DFT results

Si–N bond cleavage by HF at SiF2-NH in the SiF2NH(SiH2NH)3 ring (silicon nitride cluster model) in aqueous solution, 3 further explicit waters, etchant at 1 mol/L, associative path by ωB97M-V/SMD//B3LYP-D4 (remark: this method missed its lab check) => Gibbs energy of the third reaction intermediate (adduct) minus the summed Gibbs energies of the individual reactants at 25 °C 8.4 kJ/mol, free energy ΔG of the fourth reaction intermediate referenced to infinitely separated reactants (adduct, 25 °C) 6.5 kJ/mol, ΔG(isolated reactants → TS4 with 3 H transfers) at 25 °C 25.5 kJ/mol, G(fifth intermediate, adduct) − G(separated reactants) at 25 °C -54.2 kJ/mol, G(TS5, Si–N cleavage) − G(separated reactants) at 25 °C -19.0 kJ/mol, Gibbs free energy of the product complex relative to the separated reactants at 25 °C -50.7 kJ/mol
In–O bond cleavage in InCl2(H2O)-OIn(OH)2(H2O) (a cluster model of In2O3) by HF2⁻ in aqueous solution, 3 further explicit waters, etchant at 1 mol/L, a path on which the metal first binds the new group by ωB97M-V/C-PCM//B3LYP-D4 (remark: this method missed its lab check; includes the metal's uptake of water; the metal may hold too few waters; forms with a further bridge, which can be much lower, were left out) => IM3 free energy (ΔG) measured from the separate reactants at 25 °C with a new group other than water attached to the metal before bond cleavage -83.5 kJ/mol, G(TS4) − G(separated reactants) for In–O cleavage with H transfer at 25 °C -77.7 kJ/mol, Gibbs free energy of the product complex relative to the separated reactants at 25 °C -93.9 kJ/mol
H3PO4-mediated Si–O bond hydrolysis in SiF3–OSi(OSiH3)3 (SiO2 cluster model) in water, 3 further explicit waters, etchant at 1 mol/L, associative path by ωB97M-V/SMD//B3LYP-D4 (remark: this method missed its lab check; a structure keeps a stray imaginary mode) => Gibbs energy of the third reaction intermediate (adduct) minus the summed Gibbs energies of the individual reactants at 25 °C 28.6 kJ/mol
the aqueous cleavage of the Ti-O bond of Ti(OSiH3)2(OH)-OSiH3 (a cluster model of a silicate of Ti) by HF2⁻, 3 further explicit waters, etchant at 1 mol/L, a path on which the metal first binds the new group by ωB97M-V/SMD//B3LYP-D4 (remark: this method missed its lab check; includes the metal's uptake of water; the metal may hold too few waters; forms with a further bridge, which can be much lower, were left out) => IM3 free energy (ΔG) measured from the separate reactants at 25 °C with a new group other than water attached to the metal before bond cleavage -28.2 kJ/mol, Gibbs free energy of the product complex relative to the separated reactants at 25 °C -31.3 kJ/mol
Mo–O bond cleavage in MoO2(OH)-OMoO2OH (a cluster model of MoO3) by HF2⁻ in aqueous solution, 2 further explicit waters, etchant at 1 mol/L, a path on which the metal first binds the new group by PBE0-D3(BJ)/SMD//B3LYP-D4 (remark: this method missed its lab check; includes the metal's uptake of water; the metal may hold too few waters; forms with a further bridge, which can be much lower, were left out) => IM3 free energy (ΔG) measured from the separate reactants at 25 °C with a new group other than water attached to the metal before bond cleavage -22.9 kJ/mol, Gibbs free energy of the fourth transition state (Mo-O bond cleavage) relative to the separated reactants at 25 °C -4.8 kJ/mol, Gibbs free energy of the product complex relative to the separated reactants at 25 °C -24.6 kJ/mol
oxidative attack of H2O2 on the Al–P bond of the Al(OH)2(H2O)–PH2 cluster model of AlP in water, 3 further explicit waters, etchant at 1 mol/L, multistep oxidation by PBE0-D3(BJ)/SMD//B3LYP-D4 (remark: this method missed its lab check; includes the metal's uptake of water; the metal may hold too few waters) => IM3 free energy (ΔG) measured from the separate reactants at 25 °C with a new group other than water attached to the metal before bond cleavage -41.0 kJ/mol, Gibbs energy of the fourth transition state relative to the separated reactants (P-O forms, Al-P breaks, O-O breaks and H transfer, 25 °C) 14.2 kJ/mol, Gibbs free energy of the product complex relative to the separated reactants at 25 °C -419.4 kJ/mol
the aqueous cleavage of the Si-Ge bond of Si(OH)3-Ge(GeH3)3 (a cluster model of SiGe) by water, 3 further explicit waters, in pure water, associative path by ωB97M-V/SMD//B3LYP-D4 (remark: this method missed its lab check) => relative free energy ΔG of the bond-cleaved intermediate Int3 bearing a new group on the centre at 25 °C (separated reactants taken as zero) 33.3 kJ/mol, ΔG(isolated reactants → H-transfer TS4) at 25 °C 37.4 kJ/mol, Gibbs free energy of the product complex relative to the separated reactants at 25 °C -79.4 kJ/mol
H2F3⁻-induced Si–O scission of Si(NH2)2(OH)-OSiH3 (SiON cluster model) in water, 3 further explicit waters, etchant at 1 mol/L, associative path by r2SCAN-D4/SMD//B3LYP-D4 (remark: this method missed its lab check) => Gibbs energy of the third reaction intermediate (adduct) minus the summed Gibbs energies of the individual reactants at 25 °C -99.3 kJ/mol, Gibbs free energy of the fourth transition state (Si-O bond cleavage) relative to the separated reactants at 25 °C -11.2 kJ/mol, Gibbs free energy of the product complex relative to the separated reactants at 25 °C -77.2 kJ/mol
Si-N bond breaking in silicon nitride (modeled by the cluster Si(NH2)(OH)2-NHSiH3) by an aqueous etchant of HF plus H3PO4, 3 further explicit waters, etchant at 1 mol/L, its parts already together, associative path by LC-ωPBE-D3(BJ)/SMD//B3LYP-D4 (remark: this method missed its lab check) => Gibbs energy of the third reaction intermediate (adduct) minus the summed Gibbs energies of the individual reactants at 25 °C -74.5 kJ/mol, ΔG(isolated reactants → TS4 with 3 H transfers) at 25 °C -26.0 kJ/mol, free energy ΔG of the fourth reaction intermediate referenced to infinitely separated reactants (adduct, 25 °C) -23.7 kJ/mol, G(TS5, Si–O cleavage) − G(separated reactants) at 25 °C -13.2 kJ/mol, G(fifth intermediate, adduct) − G(separated reactants) at 25 °C -59.9 kJ/mol, Gibbs free energy of the product complex relative to the separated reactants at 25 °C -88.1 kJ/mol
Si-N bond scission by aqueous HF in SiF3-NHSiH3 (a model cluster for Si3N4), 4 further explicit waters, etchant at 1 mol/L, associative path by ωB97M-V/C-PCM//B3LYP-D4 (remark: this method missed its lab check) => Gibbs energy of the third reaction intermediate (adduct) minus the summed Gibbs energies of the individual reactants at 25 °C -49.9 kJ/mol, G(TS4) − G(separated reactants) for Si–N cleavage with H transfer at 25 °C 2.3 kJ/mol, Gibbs free energy of the product complex relative to the separated reactants at 25 °C -58.0 kJ/mol
Ta-O bond cleavage in TaO(OH)2-OTaO(OH)2 by (COOH)2(aq), with TaO(OH)2-OTaO(OH)2 as a model cluster for Ta2O5, 3 further explicit waters, etchant at 1 mol/L, a path on which the metal first binds the new group by ωB97M-V/C-PCM//B3LYP-D4 (remark: this method missed its lab check; includes the metal's uptake of water; the metal may hold too few waters; forms with a further bridge, which can be much lower, were left out) => IM3 free energy (ΔG) measured from the separate reactants at 25 °C with a new group other than water attached to the metal before bond cleavage -162.5 kJ/mol, Gibbs free energy of the fourth transition state (Ta-O bond cleavage) relative to the separated reactants at 25 °C -118.9 kJ/mol, Gibbs free energy of the product complex relative to the separated reactants at 25 °C -160.2 kJ/mol
two-HF pathway for Si–N cleavage of the silicon nitride model cluster Si(NH2)(OH)2-N(SiH3)2 in water, 3 further explicit waters, etchant at 1 mol/L, its parts already together, associative path by ωB97M-V/SMD//B3LYP-D4 (remark: this method missed its lab check) => Gibbs energy of the third reaction intermediate (adduct) minus the summed Gibbs energies of the individual reactants at 25 °C -45.3 kJ/mol, ΔG(isolated reactants → TS4 with 3 H transfers) at 25 °C -6.2 kJ/mol, free energy ΔG of the fourth reaction intermediate referenced to infinitely separated reactants (adduct, 25 °C) -58.9 kJ/mol, G(TS5, Si–N cleavage) − G(separated reactants) at 25 °C -44.4 kJ/mol, Gibbs free energy of the product complex relative to the separated reactants at 25 °C -94.0 kJ/mol